| Formula | Space group | System | Functional | Remark | Result |
|---|---|---|---|---|---|
| rhombohedral Ta5W3 | R32, #155 | - | PBEsol | - | density of states within about 0.2 eV of the Fermi energy 1.070 states/eV per atom |
| CoGa2S4 | P-3m1 | - | r²SCAN+rVV10 | - | incompressibility 47 GPa |
| tetragonal Y4ZrN5 | I4/m, #87 | - | PET-MAD-S 1.6 (machine-learned potential) | - | incompressibility 161 GPa |
| rhombohedral MgNi4Ga3 | R-3m, #166 | at 4 GPa | r2SCAN | - | relative volume change -2.473 % |
| 33R-SiC | - | at 4 GPa | r2SCAN | - | relative volume change -1.688 % |
| Pb5GeSe3S3 | P4/mmm | - | PBEsol | - | incompressibility 57 GPa |
| Ca4HfPtO8 | P2/m | - | r²SCANh | - | theoretical band-gap energy 2.56 eV |
| C14H14N4O4 | P-1 | - | r²SCAN+D3(BJ) | doubtful | electron effective mass 3.67 mₑ |
| tetragonal Ti3MoRu3Co | P4mm, #99 | +3% biaxial strain in the (100) plane | HSE06 | - | density of states within about 0.2 eV of the Fermi energy 0.273 states/eV per atom; spin polarization around the Fermi energy 12.18 %; largest local spin magnetic moment μ_spin 2.023 μB |
| monoclinic C16H11BrO | P21/c, #14 | at 0.5 GPa | HSE06+D3 | - | theoretical smallest valence-to-conduction band gap at the same k-point 2.704 eV; mh* (harmonic average over directions) 3.895 mₑ |
| NbMoW2Ru4Co8 | I4mm | at 7.5 GPa | LDA | - | density of states within about 0.4 eV of the Fermi energy 0.880 states/eV per atom |
| rhombohedral Ba2AuP | R3m, #160 | - | r2SCAN | - | incompressibility 27 GPa |